Cs2TcBr6 (Fm-3m), (110) facet, thickness t = 14.8 Å by HISS → calculated band gap E_g 0.00 eV